DFT results

We ran r2SCAN+rVV10 on NaTlI2 [R-3m, rhombohedral] and found that its effective mass of electrons is 0.48 mₑ.
We ran r²SCAN on BaPd2Sn5 [Immm, orthorhombic] and found that its density of states at the Fermi level with spin-orbit coupling is 0.43 per eV per atom.